DFT results

When Ag2Sb2Te3Se (I4/mmm) is calculated with DFT-r2SCAN (remark: doubtful: the cell and its end members may not have kept one structure), the mixing energy relative to AgSbTe₂ and AgSbSe₂ in the P4/mmm structure is 9.368 meV atom⁻¹.